First-principles data

Q: What does r2SCAN give for ZnRh2O4 spinel?
A: The energy of formation is -1.15 eV per atom.